substitutional In on an Al site near the amorphous Al₂O₃/amorphous InGa₃Zn₂O₈ interface, 0.0 Å into the amorphous InGa3Zn2O8 from interface 2, at a site bonded to 4 O | HSE (remark: one site in one model; this method missed its lab check) | 17O isotropic hyperfine interaction at the main spin-bearing atom, charge state +1 -59.1 MHz
O_i near the a-Al₂O₃/a-In₃GaZn₂O₈ interface, 7.3 Å into the amorphous In3GaZn2O8 from interface 2, bonded to 1 In + 1 O + 1 Zn at charge +2, bonded to 2 In + 2 Zn at charge -2 | HSE (remark: one site in one model; this method missed its lab check) | 17O isotropic hyperfine interaction at the main spin-bearing atom, charge state -1 -55.9 MHz
O_i near the a-HfO₂/a-InGaZnO₄ interface, 6.9 Å into the amorphous InGaZnO4 from interface 2, bonded to 1 In + 1 O + 1 Zn at charge 0, bonded to 1 Ga + 3 Zn at charge -2 | HSE (remark: one site in one model; this method missed its lab check) | 17O isotropic hyperfine interaction at the main spin-bearing atom, charge state -1 -77.7 MHz